Calculated properties

formula; symmetry; method; remark; energy relative to the composition-weighted average of Mg2C and Be2C in their Fm-3m forms [meV per atom]
Mg3BeC2; Pn-3m; PET-MAD-S 1.6 (machine-learned potential); doubtful: the cell and its end members may not have kept one structure; 234.1